Simulation summary

## BaSc2ZrO6 (space group P4/mmm)
PW91 results
remark: doubtful: it includes the strain energy of another functional's geometry
formation energy per atom: -3.1 eV atom⁻¹

## Bi2Sb2STe5 (space group Pm)
PBE+D3(BJ) results
formation energy per atom: -0.2 eV atom⁻¹

## SnGe2Te3 (space group Cm)
GGA-PBEsol results
formation energy per atom: -0.2 eV atom⁻¹

## CSiO4 (space group P-6m2)
LAK results
remark: doubtful: it includes the strain energy of another functional's geometry
formation energy per atom: -1.8 eV atom⁻¹

## Heusler TiRu2Al (space group Fm-3m)
DFT-LDA results
formation energy per atom: -0.8 eV atom⁻¹

## BaNi2GeAs (space group C2/m), C2/m order with 44% unlike pairs
WC results
remark: doubtful: it includes the strain energy of another functional's geometry
formation energy per atom: -0.6 eV atom⁻¹

## MnFeSb (space group P-62m)
AM05 results
remark: doubtful: it includes the strain energy of another functional's geometry
formation energy per atom: 0.3 eV atom⁻¹

## GeInSbS4 (space group I-4m2)
GGA-PBE results
formation energy per atom: -0.2 eV atom⁻¹

## BaPd2As2 (space group I4/mmm), initial space group C2/m
SevenNet-l3i5 (machine-learned potential) results
formation energy per atom: -0.8 eV atom⁻¹

## MoSeTe (space group P6_3mc)
DFT-LDA results
formation energy per atom: -0.5 eV atom⁻¹

## AuAg (space group Pm-3m)
GGA-PBEsol results
remark: doubtful: it includes the strain energy of another functional's geometry
formation energy per atom: 0.0 eV atom⁻¹
experimental value: Ag0.5Au0.5 (alloy, Fm-3m): formation enthalpy = -0.95 kcal/mol (solid solution)

## LaAl2Ge2 (space group P-3m1)
PET-OMat-S (machine-learned potential) results
formation energy per atom: -0.5 eV atom⁻¹

## TaVO5 (space group Pmc2_1)
GGA-PBEsol results
remark: doubtful: it relaxed to a cell whose proportions differ from the given one's by over 8%
formation energy per atom: -2.5 eV atom⁻¹

## Ni2PbSn2O8 (space group R-3m)
PBE+U results
formation energy per atom: -1.2 eV atom⁻¹

## Zn2SSe (space group Amm2)
rev-vdW-DF2 results
formation energy per atom: -0.4 eV atom⁻¹

## CrFeHfGe2 (space group Pbcm)
GGA-PBE results
formation energy per atom: -0.3 eV atom⁻¹

## tantalum tetraiodide (space group P4/mcc)
GGA-PBE results
formation energy per atom: -0.5 eV atom⁻¹

## Zr2GeSiO8 (space group I-4)
MACE-MPA-0+D3(BJ) (machine-learned potential) results
formation energy per atom: -3.0 eV atom⁻¹

## BaPbZrNbO6 (space group P4_2/mmc)
GGA-PBE results
remark: doubtful: it includes the strain energy of another functional's geometry
formation energy per atom: -2.6 eV atom⁻¹

## Al3P2As (space group P3m1)
MACE-MPA-0+D3(BJ) (machine-learned potential) results
formation energy per atom: -0.5 eV atom⁻¹

## TaWN2 (space group Pmm2)
r²SCAN results
remark: doubtful: it includes the strain energy of another functional's geometry
formation energy per atom: -0.8 eV atom⁻¹

## Pb4Sn2P2O13 (space group Imm2)
MACE-MPA-0 (machine-learned potential) results
formation energy per atom: -1.6 eV atom⁻¹

## InCuNiSn (space group F-43m)
GGA-PBEsol results
formation energy per atom: 0.3 eV atom⁻¹

## Ta2W3CN4 (space group I4/mmm)
GGA-PBEsol results
formation energy per atom: -0.5 eV atom⁻¹

## TaMo2CrN4 (space group P-6m2)
r²SCAN results
remark: doubtful: it includes the strain energy of another functional's geometry
formation energy per atom: -0.6 eV atom⁻¹

## TaNbP2 (space group Imm2)
RPBE results
remark: doubtful: it includes the strain energy of another functional's geometry
formation energy per atom: -0.9 eV atom⁻¹

## Ga3PAsBi (space group Imm2)
GGA-PBEsol results
formation energy per atom: -0.1 eV atom⁻¹

## ZnGe2SnTe5 (space group P3m1)
DFT-LDA results
remark: doubtful: it includes the strain energy of another functional's geometry
formation energy per atom: -0.1 eV atom⁻¹

## GaIn2N2As (space group P3m1)
TPSS results
remark: doubtful: it includes the strain energy of another functional's geometry
formation energy per atom: 0.0 eV atom⁻¹

## YGaAl2N4 (space group P3m1)
revPBE results
formation energy per atom: -0.9 eV atom⁻¹

## LiNi2AlO4 (space group P4/nmm)
PBE+U results
formation energy per atom: -1.8 eV atom⁻¹

## In3GaS6 (space group R3)
GGA-PBE results
formation energy per atom: -0.5 eV atom⁻¹